DFT results

Crystal; Symmetry; experiment; Theory; Long-wavelength transverse optical (TO) phonon frequency [cm-1]
rock salt PbTe; Fm-3m, cubic; zone-centre TO phonon 31 cm⁻¹ (NaCl structure); rev-vdW-DF2; 38.3